Formula & Case & Theory & Remark & Share of the carriers on layer 3 from the bottom with 1×10¹³ holes per cm² & Share of the carriers on layer 4 from the bottom with 1×10¹³ holes per cm² & Share of the carriers on layer 1 from the bottom with 0.3×10¹³ holes per cm² & Share of the carriers on layer 2 from the bottom with 0.3×10¹³ holes per cm² & Share of the carriers on layer 3 from the bottom with 0.3×10¹³ holes per cm² & Share of the carriers on layer 4 from the bottom with 0.3×10¹³ holes per cm² \\
\hline
4-monolayer WS$_{2}$ film in the AbA/BcB/CaC/AbA configuration & sites labeled bottom to top, uppercase for anions, carriers induced equally by top and bottom gates, Fermi-Dirac occupations at 300 K, frozen geometry & DFT-LDA & not checked against measurements & 0.47 & 0.21 & 0.04 & 0.26 & 0.49 & 0.21 \\